Computed values

yttrium tantalate (space group No. 14), (001) slab, O termination above O and YTa, from the bulk band edges by r²SCAN -> IP 6.61 eV
Ag3FeO8V2 (space group No. 15), (001) slab, a half layer of Ag termination above O, from the bulk band edges by HSE06 -> IP 6.48 eV
BeP2 (space group C2/c), (001) surface, ending in BeP over 2 P, from the bulk band edges by HSE06 -> IP 5.29 eV
AgIn2AsTe2 (space group I-4m2), (100) surface, ending in AgIn2AsTe2 over AgIn2AsTe2, from the bulk band edges by HSE06 -> IP 5.17 eV
Sn2OF2 (space group C2/m), (100) surface, ending in Sn over 2 F, from the bulk band edges by r2SCAN+rVV10 -> IP 5.05 eV
zinc-blende InAs (space group F-43m), (110) surface, ending in InAs over InAs, from the bulk band edges by HSE06 -> IP 5.20 eV [measured: ionisation energy = 5.31 eV (single crystal, (110) face, 2.5e+15 carriers per cm³, 300 K, photoelectric emission)]
BaRh2Ge4S6 (space group Pbca), (010) surface, ending in half a plane of Ba over S, from the bulk band edges by r²SCAN -> IP 2.39 eV
Ni3(BO3)2 (space group Pnnm), (011) surface, ending in O over NiO, from the bulk band edges by r2SCAN+U -> IP 6.26 eV